{"formula": "MgMn6Sn6", "sg": "P6/mmm", "case": "no spin", "xc": "PBE", "energy relative to the ferromagnetic start [meV per Mn atom]": 496.8}